First-principles data

Compound	Symmetry	Functional	PBEsol refractive index	Δn (PBEsol)
MgCu$_2$SiTe$_4$	No. 121	PBEsol, on the structure from r2SCAN+rVV10, of the electrons alone, at long wavelengths	3.331	0.203